Computed values

interstitial H near the interface of Al2O3 on As-terminated In0.5Ga0.5As(001), 1.2 Å into In0.5Ga0.5As, measured from its bottom As-terminated (001) boundary with Al2O3 (interface 2), bonds to As: 1 at q = +1, 1 at q = -1
functional: HISS
remark: one site in one model; shallow levels aren't counted; includes a wider rearrangement of the stack
thermodynamically stable charge state for E_F at the In0.5Ga0.5As valence band maximum: 1 e
charge state with the lowest formation energy for E_F at the CBM of In0.5Ga0.5As: -1 e